Simulation summary

formula	symmetry	case	method	remark	result
Sn4OF6	P2_12_12_1	-	LAK	doubtful: it includes the strain energy of another functional's geometry	energy of formation -2.4 eV/atom
rhombohedral BaBiO3	R-3	Na substituting for Bi (site 2 of 2), 1 in 8	BEEF-vdW	doubtful: it includes the strain energy of another functional's geometry	substitution energy 0.4 eV
Ag4CuIn intermetallic	Amm2	-	PBEsol	-	energy of formation 0.0 eV/atom
In2PbF4 (indium lead fluoride)	-	neutral Pb vacancy (V_Pb) in a sheet, 28-atom cell	PBEsol	doubtful: the moment doesn't fit the electron count, so bands are partly filled on this k-mesh	calculated widest gap near the Fermi level 2.093 eV; calculated gap between filled and empty levels 0.000 eV